Simulation summary

We ran RPBE-D3//r²SCAN+rVV10 on XeF2 adsorbed on bare bixbyite-structured In2O3(111) (undissociated, 0.56 molecules/nm²) (remark: not checked against measurements; at best metastable, as a reacted form is lower in r2SCAN+rVV10) and found that its adsorbate binding energy Eb (more negative = stronger binding) is -0.66 eV.
We ran DFT (PBEsol) on Ru substituting for Si at the (211) twin boundary in C11b MoSi2 (Γ = 1/0.85 atoms/nm²) (remark: not checked against measurements) and found that its Rice-Wang change in work of separation per solute atom, solute at its most stable site on either fracture surface (negative if embrittling) is -0.16 eV.
We ran rev-vdW-DF2 on H loss from SiH4* to give SiH3* and H* on the Si-terminated (110) facet of Mo3Si already carrying 17.7 O adatoms per nm² (simulation cell of 1.35 nm² in the surface plane) (remark: the layer has a lower arrangement that the search missed; the surface itself rearranges; the layer rearranges into a lower form than its reference; may include a further rebuilding of the surface; a reactant or product has no intact minimum) and found that its dTS(Si-H), breaking bond is 2.08 Å, its ν‡ (magnitude of the imaginary frequency, fixed slab) is 959 cm-1 and its total net Bader charge of the adsorbed species in the TS geometry is 0.05 e.
We ran DFT (r2SCAN) on TiSi2 (Cmcm) (C49 structure, axes a < c < b, in tension along [100], other stresses relaxed) and found that its tensile stress (true) at 1% extension is 2.44 GPa, its tensile stress (true) at 2.5% extension is 5.85 GPa, its tensile stress (true) at 5% extension is 11.0 GPa, its tensile stress (true) at 7.5% extension is 15.4 GPa, its tensile stress (true) at 10% extension is 19.0 GPa and its tensile stress (true) at 12.5% extension is 21.8 GPa.